First-principles data

CsW2O2F9 in P2/c was studied in DFT (r2SCAN), where its W–O nearest-neighbor distance equals 1.69 Å, its W–F nearest-neighbor distance equals 1.87 Å and its Cs–F nearest-neighbor distance equals 3.13 Å.

CaMgPd2In4 intermetallic in Amm2 was studied in DFT (r2SCAN), where its Pd–In nearest-neighbor distance equals 2.75 Å, its Mg–Pd nearest-neighbor distance equals 2.82 Å and its Ca–Pd nearest-neighbor distance equals 2.86 Å.

Ca3IrC4 (calcium iridium carbide) in C2/m was studied in DFT (r2SCAN), where its nearest-neighbour C–C distance equals 1.29 Å, its Ir–C nearest-neighbor distance equals 1.96 Å and its Ca–C nearest-neighbor distance equals 2.54 Å.

Within DFT (r2SCAN), Ag4AuAl in Cmmm is found to have an Au–Al nearest-neighbor distance of 2.81 Å and a nearest-neighbour Ag–Ag distance of 2.82 Å.